Computed values

t-Hf0.5Zr0.5O2:Sr (P42/nmc) with 6.25% Sr on the cation sublattice and 3.12% charge-compensating V_O on the O sublattice, epitaxially strained to the (111) plane of the polar phase at 0% biaxial strain, in its own lowest-energy orientation, single Hf15Zr15Sr2O62 SQS by r2SCAN meta-GGA (remark: the same calculation in r2SCAN+rVV10 missed its lab check; the tetragonal cell is distorted, and is tetragonal only on average) => relative energy with respect to the ferroelectric Pca2_1 film -13.9 meV per formula unit
polar orthorhombic Hf0.5Zr0.5O2 (space group 29) with cation-site Al at 12.5% and compensating O vacancies on 3.12% of the O sublattice, epitaxially strained to the (111) plane of the polar phase at 0% biaxial strain, in its own lowest-energy orientation, single Hf14Zr14Al4O62 SQS by DFT (PBEsol) (remark: not checked against measurements; the polar phase is strongly distorted; a more distorted form of the stress-free polar phase is lower; the best-oriented polar phase is strongly distorted) => relative energy with respect to the ferroelectric Pca2_1 film 0.0 meV per formula unit
monoclinic (P21/c) HfO2 with Be on 3.12% of the cation sites and compensating vacancies on 1.56% of the O sites, clamped to the polar phase's (111) plane at -2% biaxial strain, in its own lowest orientation, one quasi-random Hf31BeO63 cell by HSE06 on r²SCAN+rVV10 geometries (remark: not checked against measurements; the monoclinic phase is strongly distorted) => relative energy with respect to the ferroelectric Pca2_1 film -42.3 meV per formula unit
polar orthorhombic ZrO2 (space group 29) with cation-site Ba at 6.25% and compensating O vacancies on 3.12% of the O sublattice, epitaxially strained to the (001) plane of the polar phase at 0% biaxial strain, in its own lowest-energy orientation, single Zr30Ba2O62 SQS by DFT-LDA (remark: not checked against measurements) => relative energy with respect to the ferroelectric Pca2_1 film 0.0 meV per formula unit
monoclinic (P21/c) Hf0.5Zr0.5O2 with Y on 12.5% of the cation sites and compensating vacancies on 3.12% of the O sites, clamped to the polar phase's (001) plane at 0% biaxial strain, in its own lowest orientation, one quasi-random Hf14Zr14Y4O62 cell by DFT-LDA (remark: not checked against measurements) => relative energy with respect to the ferroelectric Pca2_1 film -8.9 meV per formula unit
monoclinic (P21/c) ZrO2 with Ga on 6.25% of the cation sites and compensating vacancies on 1.56% of the O sites, clamped to the polar phase's (111) plane at +1% biaxial strain, in its own lowest orientation, one quasi-random Zr30Ga2O63 cell by r2SCAN meta-GGA (remark: not checked against measurements) => relative energy with respect to the ferroelectric Pca2_1 film 34.2 meV per formula unit
t-ZrO2:Nd (P42/nmc) with 6.25% Nd on the cation sublattice and 1.56% charge-compensating V_O on the O sublattice, epitaxially strained to the (001) plane of the polar phase at 0% biaxial strain, in its own lowest-energy orientation, single Zr30Nd2O63 SQS by r2SCAN meta-GGA (remark: the same calculation in r2SCAN+rVV10 missed its lab check) => relative energy with respect to the ferroelectric Pca2_1 film 10.7 meV per formula unit
vacancy-compensated La-doped ZrO2 in the antipolar Pbca structure, 6.25% La on cation sites, 1.56% V_O on O sites, epitaxially strained to the (111) plane of the polar phase at 0% biaxial strain, in its own lowest-energy orientation, single Zr30La2O63 SQS by DFT (PBEsol) (remark: not checked against measurements) => relative energy with respect to the ferroelectric Pca2_1 film -4.4 meV per formula unit
t-ZrO2:Ca (P42/nmc) with 6.25% Ca on the cation sublattice and 3.12% charge-compensating V_O on the O sublattice, epitaxially strained to the (001) plane of the polar phase at +2% biaxial strain, in its own lowest-energy orientation, single Zr30Ca2O62 SQS by DFT (PBEsol) (remark: the same calculation in r2SCAN+rVV10 missed its lab check; the polar phase is strongly distorted; the tetragonal cell is distorted, and is tetragonal only on average) => relative energy with respect to the ferroelectric Pca2_1 film 7.7 meV per formula unit
O-deficient, Zn-doped monoclinic Hf0.5Zr0.5O2 (P21/c), 3.12% of cation sites holding Zn and 1.56% of O sites empty for charge neutrality, epitaxially strained to the (111) plane of the polar phase at 0% biaxial strain, in its own lowest-energy orientation, single Zr16Hf15ZnO63 SQS by DFT (PBEsol) (remark: not checked against measurements; the monoclinic phase is strongly distorted) => relative energy with respect to the ferroelectric Pca2_1 film 35.7 meV per formula unit
monoclinic (P21/c) HfO2 with In on 6.25% of the cation sites and compensating vacancies on 1.56% of the O sites, clamped to the polar phase's (001) plane at 0% biaxial strain, in its own lowest orientation, one quasi-random Hf30In2O63 cell by DFT (PBEsol) (remark: not checked against measurements) => relative energy with respect to the ferroelectric Pca2_1 film -50.4 meV per formula unit
antipolar Pbca-HfO2 with 6.25% of the host cations replaced by titanium, epitaxially strained to the (001) plane of the polar phase at 0% biaxial strain, in its own lowest-energy orientation, single Hf30Ti2O64 SQS by HSE06 on r²SCAN+rVV10 geometries (remark: not checked against measurements) => relative energy with respect to the ferroelectric Pca2_1 film -6.3 meV per formula unit
tetragonal (P42/nmc) Hf0.5Zr0.5O2 with Sc on 12.5% of the cation sites and compensating vacancies on 3.12% of the O sites, clamped to the polar phase's (111) plane at -2% biaxial strain, in its own lowest orientation, one quasi-random Hf14Zr14Sc4O62 cell by HSE06 on r²SCAN+rVV10 geometries (remark: the same calculation in r2SCAN+rVV10 missed its lab check; the polar phase is strongly distorted) => relative energy with respect to the ferroelectric Pca2_1 film -5.1 meV per formula unit
t-HfO2:Ca (P42/nmc) with 6.25% Ca on the cation sublattice and 3.12% charge-compensating V_O on the O sublattice, epitaxially strained to the (001) plane of the polar phase at +2% biaxial strain, in its own lowest-energy orientation, single Hf30Ca2O62 SQS by DFT (PBEsol) (remark: the same calculation in r2SCAN+rVV10 missed its lab check; the tetragonal cell is distorted, and is tetragonal only on average) => relative energy with respect to the ferroelectric Pca2_1 film 5.7 meV per formula unit
tetragonal (P42/nmc) Hf0.5Zr0.5O2 with Sn on 6.25% of the cation sites, clamped to the polar phase's (001) plane at 0% biaxial strain, in its own lowest orientation, one quasi-random Hf15Zr15Sn2O64 cell by HSE06 on r²SCAN+rVV10 geometries (remark: the same calculation in r2SCAN+rVV10 missed its lab check) => relative energy with respect to the ferroelectric Pca2_1 film 49.9 meV per formula unit
polar orthorhombic ZrO2 (space group 29) with cation-site Zn at 3.12% and compensating O vacancies on 1.56% of the O sublattice, epitaxially strained to the (001) plane of the polar phase at -2% biaxial strain, in its own lowest-energy orientation, single Zr31ZnO63 SQS by r²SCAN+rVV10 (remark: not checked against measurements) => relative energy with respect to the ferroelectric Pca2_1 film -24.0 meV per formula unit
tetragonal (P42/nmc) HfO2 with La on 6.25% of the cation sites and compensating vacancies on 1.56% of the O sites, clamped to the polar phase's (111) plane at -2% biaxial strain, in its own lowest orientation, one quasi-random Hf30La2O63 cell by DFT (PBEsol) (remark: the same calculation in r2SCAN+rVV10 missed its lab check; the tetragonal cell is distorted, and is tetragonal only on average) => relative energy with respect to the ferroelectric Pca2_1 film 7.7 meV per formula unit
polar orthorhombic (Pca21) HfO2 with Ti on 12.5% of the cation sites, epitaxially strained to the (001) plane of the polar phase at -2% biaxial strain, in its own lowest-energy orientation, single Hf28Ti4O64 SQS by r2SCAN meta-GGA (remark: not checked against measurements) => relative energy with respect to the ferroelectric Pca2_1 film -14.3 meV per formula unit
Y-Ta co-doped m-HfO2 (P21/c), 6.25 cat% Y and 6.25 cat% Ta, epitaxially strained to the (001) plane of the polar phase at +2% biaxial strain, in its own lowest-energy orientation, single Hf28Y2Ta2O64 SQS by HSE06 on r²SCAN+rVV10 geometries (remark: not checked against measurements) => relative energy with respect to the ferroelectric Pca2_1 film -87.7 meV per formula unit
polar o-phase (Pca21) Hf0.5Zr0.5O2 containing uncompensated O vacancies at a site concentration of 1.56%, epitaxially strained to the (111) plane of the polar phase at 0% biaxial strain, in its own lowest-energy orientation, single Hf16Zr16O63 SQS by r²SCAN+rVV10 (remark: not checked against measurements) => relative energy with respect to the ferroelectric Pca2_1 film 0.0 meV per formula unit
t-ZrO2:Er (P42/nmc) with 6.25% Er on the cation sublattice and 1.56% charge-compensating V_O on the O sublattice, epitaxially strained to the (001) plane of the polar phase at +2% biaxial strain, in its own lowest-energy orientation, single Zr30Er2O63 SQS by r2SCAN meta-GGA (remark: the same calculation in r2SCAN+rVV10 missed its lab check; the tetragonal cell is distorted, and is tetragonal only on average) => relative energy with respect to the ferroelectric Pca2_1 film 2.1 meV per formula unit
t-ZrO2:Be (P42/nmc) with 3.12% Be on the cation sublattice and 1.56% charge-compensating V_O on the O sublattice, epitaxially strained to the (111) plane of the polar phase at 0% biaxial strain, in its own lowest-energy orientation, single Zr31BeO63 SQS by DFT (PBEsol) (remark: the same calculation in r2SCAN+rVV10 missed its lab check) => relative energy with respect to the ferroelectric Pca2_1 film -7.8 meV per formula unit
vacancy-compensated Ba-doped HfO2 in the antipolar Pbca structure, 6.25% Ba on cation sites, 3.12% V_O on O sites, epitaxially strained to the (111) plane of the polar phase at +2% biaxial strain, in its own lowest-energy orientation, single Hf30Ba2O62 SQS by DFT-LDA (remark: not checked against measurements) => relative energy with respect to the ferroelectric Pca2_1 film -10.5 meV per formula unit